DFT results

IrWO4 [I4_1md] by mBEEF -> volume 11.0 Å³ per atom
In5GaSe6 [Cm] by optPBE-vdW (remark: doubtful: it includes the strain energy of another functional's geometry) -> energy of formation -0.50 eV per atom